Calculated properties

We ran ωB97M-V/SMD//B3LYP-D4 on the aqueous oxidation of the Zn-Se bond of Zn(OH)(H2O)2-SeH (a cluster model of ZnSe) by Br2 (3 further explicit waters, etchant at 1 mol/L, multistep oxidation) (remark: this method missed its lab check; includes the metal's uptake of water; the metal may hold too few waters) and found that its electronic energy of the reactant complex relative to the isolated reactants is -69.1 kJ mol⁻¹, its TS1 electronic energy relative to the free reactants (Se-Br bond forms) is -64.3 kJ mol⁻¹, its electronic energy of the intermediate relative to the separated reactants (with the bond whole and no new group other than water on the metal) is -130.7 kJ/mol, its electronic energy of the second transition state relative to the separated reactants (Zn-Se breaks and Br-Br breaks) is -141.1 kJ/mol and its ΔEel(separated reactants → product complex) is -196.3 kJ mol⁻¹. When Sr replacing Hf next to Sr replacing Hf (Sr_Hf–Sr_Hf) in polar orthorhombic HfO2 [No. 29] (charge -1, spin 1/2, about C1 symmetry, nucleus: Hf with 7 O at 2.02 to 2.29 Å, 3.99 Å from the atom with the most spin) is calculated with r2SCAN on HSE06 geometries (remark: the electron may be partly the host's own), the net spin within the atom's Voronoi cell is 0.011 electrons. When the removal of one surface atom as Ti(g) on rearranged bare C54-TiSi2(001) carrying 7.7 adsorbed F per nm² (A = 1.57 nm² per surface cell) is calculated with RPBE//r2SCAN+rVV10 (remark: not checked against measurements; a rebuilt layer, which a real surface needn't reach; an upper bound), the energy of removal at the most favourable site found, using surface ligands where any are needed is 6.58 eV. When Be on Si's site in NiSi2 [Fm-3m] is calculated with optB86b-vdW on r2SCAN geometries (remark: not checked against measurements), the heat of solution of beryllium (references: bulk Be and bulk Si) is -0.52 eV. We ran RPBE//rev-vdW-DF2 on the reaction CH3OH* → CH2OH* + H* on Mo(110) precovered with 10.7 O per nm² (1.12 nm² cell) (remark: the layer has a lower arrangement that the search missed) and found that its transition-state energy relative to the adsorbed reactant is 1.36 eV and its transition-state destabilization relative to the clean surface, both energies referenced to the gas (positive = less stable) is 0.49 eV. We ran PBEsol ΔSCF on r2SCAN+rVV10 geometries on a Zr atom (bonded to 4 N, and to 2 O of the surface) of intact adsorbed Zr(NEtMe)4 on bare monoclinic ZrO2(-111) (coverage 0.75 per nm²) (remark: not checked against measurements; less sure for a transition metal in a compound) and found that its core-level Zr 3d5/2 binding-energy shift (relative to Zr bonded to 4 N in gaseous Zr(NEtMe)4) is 0.51 eV. When a single Ga adatom on monolayer 1T-HfS2 is calculated with r2SCAN+rVV10 in VASP (remark: this method missed its lab check on barriers; may depend on the cell and k-mesh), the lowest hopping diffusion barrier is 0.124 eV. We ran RPBE//rev-vdW-DF2 on the elementary step CH3OH* ⟶ CH3O* + H* on a Ru(0001) surface precovered with 1,5-cyclooctadiene at 1.3 nm⁻² (1.59 nm² cell, cod: 1,5-cyclooctadiene) (remark: any barrier to entering the layer is left out) and found that its Ea,app (from the gas-phase reactant) is 0.75 eV. We ran HSE06-D3(BJ) on r2SCAN+rVV10 geometries on an antiparallel bilayer of CdI2-type ZnCl2 on PtS2 in AbC CbA stacking (stacking order: bottom → top, anions: uppercase, in-plane lattices: strained to match) (remark: not checked against measurements) and found that its dipole potential step (upper vacuum relative to lower vacuum) is 50.5 mV. We ran rev-vdW-DF2//r2SCAN+rVV10 on the ligand transfer F* + HBr → Br* + HF, which hands Br to a top Ga atom (originally bonded to 5 F) on GaF3(01-12) at its fivefold site (2.01 nm² cell) (remark: not checked against measurements) and found that its overall reaction energy, separated reactants to separated products is -0.26 eV, its energy change from the separated reactants to the products as adsorbed, desorption not included is -1.45 eV and its E_des(product) is 1.19 eV. When a wurtzite Al0.67Sc0.33N(0001) capacitor with short-circuited Mo(110) electrodes (8 cation planes thick, ordered alloy with zigzag chains of the rarer cation, bcc Mo strained to fit the film, abrupt single-domain model, with Pt in place of the metal of the electrode's first plane at its top interface, polarized toward the top interface) is calculated with RPBE on r2SCAN+rVV10 geometries (remark: not checked against measurements; an electrode reconstructed), the top-interface electron barrier change from the unmodified interface is 0.17 eV. We ran r2SCAN + T-matrix and Boltzmann transport on the Cu interstitial (Cu_i) in Si (charge state q = 0, spin S = 1/2, defect density 1×10²⁰ cm⁻³) (remark: this method missed its lab check; leaves out scattering by the defect's spin or reorientation; sensitive to a small gap between the defect's levels) and found that its decrease in the lattice contribution to the thermal conductivity at room temperature is 51 % and its increase in inverse thermal conductivity at room temperature is 6.4 m K/kW. When Pd on Al's site in wurtzite AlN [P63mc] (charge +1, spin 1, about C3v symmetry, nucleus: N with 4 Al at 1.87 to 1.90 Å, 4.79 Å from the atom with the most spin, mean of 6 alike) is calculated with PBEsol on HSE06 geometries, the a_iso(¹⁴N) is 1.03 MHz, the ¹⁴N dipolar HFCC A_dip (A∥ = A_iso + 2A_dip) is 0.70 MHz, the ¹⁴N NQCC is -0.04 MHz and the net spin within the atom's Voronoi cell is 0.025 electrons. When the gas-phase oxidative addition Cu(hfac) + SiH2Cl2 → CuH(SiHCl2)(hfac) (hfac: hexafluoroacetylacetonate) is calculated with PBE0-D3(BJ)//ωB97X-D3(BJ) (remark: the same calculation in ωB97M-V missed its lab check on transition metals' reaction enthalpies; a species has a lower, rearranged form; a species is a high-lying triplet, not what would really form), the enthalpy change from reactants to products at 298 K is 175.4 kJ mol⁻¹. We ran LAK on r2SCAN geometries on a Ga atom (neighbours O at 1.83, 1.85 and 1.87 Å; H at 1.61 Å; nearest metal Zn at 2.97 Å; 1.61 Å from the defect) at an O vacancy holding one H (charge -1; as H on metal; the missing O was bonded to 1 In, 1 Ga and 2 Zn; nearest metals Ga at 1.9 Å, Zn at 2.1 Å, In at 2.4 Å, Zn at 2.6 Å and In at 3.3 Å) in a-In–Ga–Zn–O with cation ratio In:Ga:Zn = 1:1:4 (remark: such values missed their lab check; a learned potential made the glass; it may ionize in a larger cell; metals trap two of the electrons, and in HSE06 such forms are almost never as stable as charge +1; the sign means little, as η is near 1) and found that its ⁷¹Ga quadrupole coupling constant (C_Q) is -7.0 MHz and its quadrupolar asymmetry is 1. When NbBr5* on NbSi2(10-12) (Si-terminated) with 9.8 H per nm² pre-adsorbed (lateral cell area: 1.53 nm²) is calculated with optB88-vdW//rev-vdW-DF2 (remark: the same calculation in rev-vdW-DF2 missed its lab check on clean surfaces; the surface itself rearranges; the layer rearranges into a higher form than its reference, and a lower one may exist; it may split as it lands), the adsorption energy E_ads (negative = bound) is -1.38 eV. We ran harmonic transition-state theory on optB88-vdW//rev-vdW-DF2 on the reaction Ru(Me-amd)2(CO)2* → Ru(Me-amd)2(CO)* + CO* on Al-terminated RuAl(100) precovered with 14.9 Al per nm² (1.61 nm² cell, Me-amd: N,N'-dimethylacetamidinate) (remark: the same calculation in rev-vdW-DF2 missed its lab check on clean surfaces' barriers; the surface itself rearranges; the saddle has no imaginary mode on a rigid slab; the layer is metastable; an earlier saddle may be higher; may be too fast, as any rise to the separated fragments isn't counted) and found that its base-10 logarithm of the forward reaction rate constant in s⁻¹ at 200 °C is 4.9, its base-10 logarithm of the forward reaction rate constant in s⁻¹ at 300 °C is 6.1 and its base-10 logarithm of the forward reaction rate constant in s⁻¹ at 400 °C is 6.9. We ran r2SCAN meta-GGA on a Zn atom (bonded to 4 O; 3.41 Å from the defect) at an O vacancy (charge +2; the missing O was bonded to 3 In and 1 Ga; nearest metals In at 2.4 Å, In at 2.5 Å, Ga at 2.6 Å, In at 2.8 Å and Zn at 3.4 Å) in amorphous In-Ga-Zn oxide (In:Ga:Zn = 5:1:6) (remark: such values missed their lab check; a learned potential made the glass) and found that its ⁶⁷Zn C_Q is 16.9 MHz and its quadrupolar asymmetry is 0.01. We ran G0W0@ωB97X-D3(BJ)//ωB97X-D3(BJ) on gaseous AlH2(NH3) (name: amminedihydridoaluminium) (remark: not checked against measurements) and found that its binding energy of the occupied level numbered 7 from the HOMO, degenerate sets counted once is 18.8 eV and its binding energy of the occupied level numbered 8 from the HOMO, degenerate sets counted once is 30.0 eV. When the entrance-channel complex of the gas-phase abstraction Hf(N(CH3)2)4 + CH3 ⟶ Hf(CH3NCH2)(N(CH3)2)3 + CH4 (spin-1/2 state) is calculated with ωB97X-D3(BJ), the entropy difference ΔS vs. free reactants (298 K, 1 bar) is -105.4 J/(mol K), the sum of Hirshfeld charges on the atoms of the first reactant is -0.02 e and the net spin population on the first reactant fragment is 0.05. We ran GGA-PBEsol on the band of the antisymmetric C-H stretch of CH3 bonded to N (the higher in wavenumber of 2 such; 6 modes per cell) at the reacting site after the step Ge-O-H* + Hf(NMe2)4 → Ge-O-Hf(NMe2)3* + HNMe2 (earlier: GeCl4 binds at O-H and loses Cl as HCl, then H2O replaces the grafted group's Cl with OH, releasing HCl (three times)) on α-cristobalite SiO2(101) with 4.9 single silanols per nm² (1.6 nm² cell) (remark: such values missed their lab check in r2SCAN+rVV10; the product may have lower forms) and found that its harmonic vibrational frequency (intensity-weighted average) is 2998 cm-1. When a MoS2 multilayer of 6 layers in the AbA BcB AbA CaC BcB CaC stacking order (atomic planes listed from the bottom, A/B/C for anions and a/b/c for cations) is calculated with optB86b-vdW (remark: not checked against measurements), the cell parameter a (kept at the isolated-layer value) is 3.161 Å, the dipole potential step (upper vacuum relative to lower vacuum) is 59.8 mV and the OOP 2D polarization (positive when pointing up) is 0.529 pC/m. We ran GGA-PBEsol on the band of the antisymmetric deformation of CH3 bonded to C (2 modes per cell) at the reacting site after the step O-SiMe3* + ZnEt2 → O-ZnEt* + SiMe3Et (earlier: SiMe3(NMe2) binds at O-H and loses NMe2 as HNMe2) on OH-terminated α-Al2O3(0001) with 15.3 bridging OH nm⁻² (A_cell = 1.4 nm²) (remark: not checked against measurements; another conformer than in r2SCAN+rVV10; the product may have lower forms; rough, from few k-points) and found that its sum of the two in-plane components of the infrared intensity per cell is 7.2 km/mol. We ran r2SCAN meta-GGA on Al on Si's site next to Si on C's site in 4H-SiC [P63mc] (in its lowest form at each charge) (remark: not checked against measurements) and found that its Ω_rel at q = 0 is 17.2 Å3, its slope of the defect formation energy versus biaxial strain in the (001) plane (tensile positive) for charge state 0 is -573 meV/% and its strain derivative of the defect formation energy under uniaxial tension along [100], charge state 0 is -229 meV/%.